First-principles data

Calculations on NiAuF (Pmn21) with DFT (r2SCAN) yield an electrons per atom (filled shells, Ni 3d) of 8.4, a band centre from the Fermi level (filled shells, Ni 3d) of -2.73 eV, an electrons per atom (filled shells, Au 5d) of 9.7, a band centre from the Fermi level (filled shells, Au 5d) of -4.43 eV, an electrons per atom (filled shells, F 2p) of 5.7 and a band centre from the Fermi level (filled shells, F 2p) of -6.64 eV.
With DFT (r2SCAN), we obtain for La10GaSi5 (C2, #5) an electrons per atom (filled shells, La 5d) of 2.2, a band centre from the Fermi level (filled shells, La 5d) of -1.61 eV, an electrons per atom (filled shells, La 4f) of 0.1, a band centre from the Fermi level (filled shells, La 4f) of -1.25 eV, an electrons per atom (filled shells, Ga 4s) of 1.1 and a band centre from the Fermi level (filled shells, Ga 4s) of -5.89 eV.
Calculations on CaPdAu2 (P4/mmm, #123) with DFT (r2SCAN) yield an electrons per atom (filled shells, Pd 4d) of 9.6, a band centre from the Fermi level (filled shells, Pd 4d) of -2.79 eV, an electrons per atom (filled shells, Au 5d) of 9.8 and a band centre from the Fermi level (filled shells, Au 5d) of -4.84 eV.
Calculations on RbAgRuBr6 (C2, #5) with r²SCAN+rVV10 yield an electrons per atom (filled shells, Br 4p) of 5.4 and a band centre from the valence band top (filled shells, Br 4p) of -2.48 eV.
Calculations on PdAuZnAl (F-43m) with DFT (r2SCAN) yield an electrons per atom (filled shells, Al 3p) of 2.7 and a band centre from the Fermi level (filled shells, Al 3p) of -4.21 eV.
Calculations on SnO(SeO3) (Ima2, #46) with DFT (r2SCAN) yield an electrons per atom (filled shells, O 2p) of 4.9 and a band centre from the valence band top (filled shells, O 2p) of -2.68 eV.
Calculations on Mo5NiIr4 (P4/mmm, #123) with DFT (r2SCAN) yield an electrons per atom (filled shells, Mo 4d) of 5.2, a band centre from the Fermi level (filled shells, Mo 4d) of -3.01 eV, an electrons per atom (filled shells, Ni 3d) of 8.7, a band centre from the Fermi level (filled shells, Ni 3d) of -2.43 eV, an electrons per atom (filled shells, Ir 5d) of 7.8 and a band centre from the Fermi level (filled shells, Ir 5d) of -3.61 eV.
With DFT (r2SCAN), we obtain for La2FeN3 (Immm, #71) an electrons per atom (filled shells, La 5d) of 1.5, a band centre from the valence band top (filled shells, La 5d) of -2.15 eV, an electrons per atom (filled shells, La 4f) of 0.2, a band centre from the valence band top (filled shells, La 4f) of -1.41 eV, an electrons per atom (filled shells, Fe 3d) of 6.2 and a band centre from the valence band top (filled shells, Fe 3d) of -2.99 eV.
With r²SCAN+rVV10, we obtain for Ni5GaTe2 (I4/mmm, #139) an electrons per atom (filled shells, Ni 3d) of 8.9, a band centre from the Fermi level (filled shells, Ni 3d) of -2.05 eV, an electrons per atom (filled shells, Ga 4s) of 1.3, a band centre from the Fermi level (filled shells, Ga 4s) of -7.73 eV, an electrons per atom (filled shells, Ga 4p) of 2.6 and a band centre from the Fermi level (filled shells, Ga 4p) of -4.27 eV.
With r²SCAN+U+rVV10, we obtain for Cu4Ge3SiO12 (Pmm2, #25) an electrons per atom (filled shells, Si 3p) of 0.9, a band centre from the valence band top (filled shells, Si 3p) of -5.19 eV, an electrons per atom (filled shells, O 2p) of 5.1 and a band centre from the valence band top (filled shells, O 2p) of -3.35 eV.
With DFT (r2SCAN), we obtain for Ca2Ir4GeSi3 (P-4m2, #115) an electrons per atom (filled shells, Si 3p) of 2.9 and a band centre from the Fermi level (filled shells, Si 3p) of -4.33 eV.
With r²SCAN+rVV10, we obtain for C13H8Cl4N2 (P-1, #2) an electrons per atom (filled shells, C 2p) of 2.6, a band centre from the valence band top (filled shells, C 2p) of -5.32 eV, an electrons per atom (filled shells, H 1s) of 0.7, a band centre from the valence band top (filled shells, H 1s) of -6.46 eV, an electrons per atom (filled shells, N 2p) of 3.5 and a band centre from the valence band top (filled shells, N 2p) of -4.88 eV.
With r²SCAN+U, we obtain for Rb2LiUCl6 (Fm-3m, #225) an electrons per atom (filled shells, Rb 4p) of 6.0, a band centre from the valence band top (filled shells, Rb 4p) of -12.06 eV, an electrons per atom (filled shells, U 6d) of 1.8, an electrons per atom (filled shells, U 5f) of 3.3, a band centre from the valence band top (filled shells, U 5f) of -0.15 eV and an electrons per atom (filled shells, Cl 3p) of 5.6.
Calculations on EuHgSnS4 (Ama2, #40) with r²SCAN+rVV10 yield an electrons per atom (filled shells, Eu 5d) of 1.3, an electrons per atom (filled shells, Eu 4f) of 6.9, a band centre from the valence band top (filled shells, Eu 4f) of -0.06 eV, an electrons per atom (filled shells, Hg 5d) of 9.9, a band centre from the valence band top (filled shells, Hg 5d) of -7.88 eV and an electrons per atom (filled shells, Sn 5s) of 1.2.
Calculations on FeCoNiPt (Pmmm, #47) with DFT (r2SCAN) yield an electrons per atom (filled shells, Fe 3d) of 6.6, a band centre from the Fermi level (filled shells, Fe 3d) of -3.39 eV, an electrons per atom (filled shells, Co 3d) of 7.7, a band centre from the Fermi level (filled shells, Co 3d) of -2.50 eV, an electrons per atom (filled shells, Ni 3d) of 8.8 and a band centre from the Fermi level (filled shells, Ni 3d) of -2.01 eV.
With DFT (r2SCAN), we obtain for Pt2RhGa (P4/mmm) an electrons per atom (filled shells, Ga 4p) of 2.1 and a band centre from the Fermi level (filled shells, Ga 4p) of -4.62 eV.